Computed values

crystal & system & theory & remark & electronic contribution to the reaction energy [eV] & ΔG$_{rxn}$ (200 °C, each gas at 1 bar) [eV] & ΔG$_{rxn}$ (300 °C, each gas at 1 bar) [eV] & ΔG$_{rxn}$ (400 °C, each gas at 1 bar) [eV] \\
\hline
the reaction 1/2 Al(C2H5)3(g) + 1/2 [Cu(Me-amd)]2(g) → Cu(s) + 1/2 Al(Me-amd)(C2H5)2(g) + 1/2 HMe-amd(g) + 1/2 C2H4(g) & HMe-amd: N,N'-dimethylacetamidine, Me-amd: N,N'-dimethylacetamidinate & RPBE//rev-vdW-DF2 & this method missed its lab check, putting depositions too far uphill & -0.84 & -1.27 & -1.35 & -1.44 \\
reaction 5 Ti(N(CH3)2)2Cl2(g) + 3 SiCl4(g) + 6 H2(g) → Ti5Si3(s) + 10 CH3NCH2(g) + 22 HCl(g) & - & optB88-vdW//rev-vdW-DF2 & this method missed its lab check, putting depositions too far uphill & 35.28 & 21.27 & 18.71 & 16.15 \\
the reaction ZrCl4(g) + 3 Al(CH3)3(g) → ZrAl3(s) + 5/2 C2H6(g) + 4 CH3Cl(g) & - & RPBE//rev-vdW-DF2 & this method missed its lab check, putting depositions too far uphill & 3.08 & 2.88 & 2.78 & 2.70 \\
reaction Nb(CH3O)5(g) + 2 SiH2I2(g) → NbSi2(s) + 5 HCHO(g) + 5/2 H2(g) + 4 HI(g) & - & RPBE//rev-vdW-DF2 & this method missed its lab check, putting depositions too far uphill & 8.93 & 2.52 & 1.43 & 0.34 \\
the reaction Ni(iPr-dad)2(g) + 1/2 Si2Cl6(g) + 3/2 H2(g) → NiSi(s) + 2 CH3C(CH2)NH2(g) + 2 CH2CNH(g) + 3 C2H4(g) + 3 HCl(g) & iPr-dad: 1,4-diisopropyl-1,4-diazabutadiene & optB88-vdW//rev-vdW-DF2 & this method missed its lab check, putting depositions too far uphill & 7.86 & 1.38 & 0.15 & -1.07 \\
reaction Ir(acac)(CO)2(g) + 27/4 O2(g) → Ir(s) + 7 CO2(g) + 7/2 H2O(g) & acac: acetylacetonate & rev-vdW-DF2 & this method missed its lab check, putting depositions too far uphill & -28.60 & -30.00 & -30.31 & -30.63 \\
reaction ZrCpCl3(g) + 2 SiH4(g) → ZrSi2(s) + CpH(g) + 2 H2(g) + 3 HCl(g) & - & rev-vdW-DF2 & this method missed its lab check, putting depositions too far uphill & 3.16 & 1.45 & 1.11 & 0.76 \\
deposition of solid W by W(C$_{6}$H$_{6}$)$_{2}$(g) + 6 H$_{2}$O(g) → W(s) + C$_{6}$H$_{6}$(g) + 6 CO(g) + 9 H$_{2}$(g) & - & r²SCAN+rVV10//rev-vdW-DF2 & this method missed its lab check, putting depositions too far uphill & 8.58 & 0.84 & -0.37 & -1.60 \\
the reaction 2 Co(s) + SiH(CH3)3(g) → Co2Si(s) + 1/2 C(s) + 5/2 CH4(g) & - & rev-vdW-DF2 & not checked against measurements & -1.73 & -2.44 & -2.58 & -2.73 \\
reaction Ni(CH2CHCH2)Cp(g) + 2 SiH4(g) → NiSi2(s) + CpH(g) + 3/2 C2H2(g) + 9/2 H2(g) & - & RPBE//rev-vdW-DF2 & this method missed its lab check, putting depositions too far uphill & 1.72 & -0.99 & -1.49 & -1.99 \\
reaction 12 ScSi(s) + Sc(Me-amd)3(g) → 7 ScH2(s) + 6 ScN(s) + 12 SiC(s) + 13/2 H2(g) & Me-amd: N,N'-dimethylacetamidinate & r²SCAN+rVV10//rev-vdW-DF2 & this method missed its lab check, putting depositions too far uphill & -21.31 & -25.06 & -25.21 & -25.40 \\
the reaction Ni(dmap)2(g) + AlH3(N(CH3)3)(g) → NiAl(s) + 2 CH3N(CH3)CH2C(CH3)O(g) + N(CH3)3(g) + 5/2 H2(g) & dmap: 1-dimethylamino-2-propoxide & RPBE//rev-vdW-DF2 & this method missed its lab check, putting depositions too far uphill & -1.31 & -4.44 & -5.01 & -5.59 \\
Ti(N(CH$_{3}$)$_{2}$)4 + 2 SiH$_{4}$ → TiSi$_{2}$ + 4 HCN + 6 H$_{2}$ + 4 CH$_{4}$, with TiSi$_{2}$ as the solid and all other species gaseous & - & RPBE//rev-vdW-DF2 & this method missed its lab check, putting depositions too far uphill & 3.51 & -4.54 & -5.98 & -7.43 \\
reaction CoCp(CO)2(g) + 5/14 (CH3)3CNH2(g) → Co(s) + 15/14 CpH(g) + 5/14 CH3C(CH2)NH2(g) + 2 CO(g) & - & rev-vdW-DF2 & this method missed its lab check, putting depositions too far uphill & 2.41 & 0.76 & 0.44 & 0.14 \\
the reaction 5 MoOCl4(g) + 8 SiH4(g) → Mo5Si3(s) + 5 SiCl4(g) + 11 H2(g) + 5 H2O(g) & - & r²SCAN+rVV10//rev-vdW-DF2 & this method missed its lab check, putting depositions too far uphill & -17.01 & -20.41 & -21.20 & -22.01 \\
reaction Al(CH3CH(CH2)CH3)3(g) + Ru(dmbd)(CO)3(g) → RuAl(s) + dmbd(g) + 3 CH3C(CH2)CH3(g) + 3 CO(g) + 3/2 H2(g) & dmbd: 2,3-dimethylbutadiene & rev-vdW-DF2 & this method missed its lab check, putting depositions too far uphill & 3.68 & -1.50 & -2.44 & -3.38 \\
reaction HfCpCl3(g) + Si2H6(g) → HfSi(s) + cyclo[CH(SiH3)CHCHCHCH](g) + 3 HCl(g) & - & optB88-vdW//rev-vdW-DF2 & this method missed its lab check, putting depositions too far uphill & 4.01 & 2.84 & 2.61 & 2.38 \\
reaction 5 Ta(CH3)3Cl2(g) + 7/2 H2(g) + 6 NH3(g) → Ta5N6(s) + 15 CH4(g) + 10 HCl(g) & - & RPBE//rev-vdW-DF2 & this method missed its lab check, putting depositions too far uphill & -10.71 & -15.75 & -16.67 & -17.55 \\
the reaction Ti(CH3CH(CH3)O)4(g) + 1/2 [AlI3]2(g) + 3/2 H2(g) → TiAl(s) + 2 CH3CH(CH3)OH(g) + 2 CH3C(CH3)O(g) + 3 HI(g) & - & rev-vdW-DF2 & this method missed its lab check, putting depositions too far uphill & 8.15 & 4.76 & 4.12 & 3.49 \\
reaction Ru(dmpd)2(g) + 7/3 H2O(g) → Ru(s) + 11/6 Hdmpd(g) + 7/6 CO2(g) + 7/3 H2(g) & Hdmpd: 2,4-dimethyl-1,3-pentadiene, dmpd: 2,4-dimethylpentadienyl & rev-vdW-DF2 & this method missed its lab check, putting depositions too far uphill & 0.02 & -1.97 & -2.29 & -2.62 \\
reaction Cu(hfac)(cod)(g) + 1/2 [AlI3]2(g) + 10 H2(g) → CuAl(s) + cod(g) + CH3CCH(g) + C2H4(g) + 2 H2O(g) + 6 HF(g) + 3 HI(g) & cod: 1,5-cyclooctadiene, hfac: hexafluoroacetylacetonate & r²SCAN+rVV10//rev-vdW-DF2 & this method missed its lab check, putting depositions too far uphill & 0.34 & -1.64 & -2.26 & -2.84 \\
reaction Mo(CH2CHCH2)Cp(CO)2(g) + 7 H2(g) → Mo(s) + CH2CCH2(g) + 2 CO(g) + 5 CH4(g) & - & optB88-vdW//rev-vdW-DF2 & this method missed its lab check, putting depositions too far uphill & -2.31 & -2.18 & -2.33 & -2.45 \\
reaction MoBr4(g) + 3 SiH4(g) → MoSi2(s) + SiBr4(g) + 6 H2(g) & - & r²SCAN+rVV10//rev-vdW-DF2 & this method missed its lab check, putting depositions too far uphill & -3.75 & -5.07 & -5.31 & -5.56 \\
reaction Co(iPr-amd)2(g) + Si2Cl6(g) → CoSi2(s) + 6 C2H4(g) + 4 HCN(g) + 6 HCl(g) & iPr-amd: N,N'-diisopropylacetamidinate & rev-vdW-DF2 & this method missed its lab check, putting depositions too far uphill & 14.66 & 2.83 & 0.69 & -1.45 \\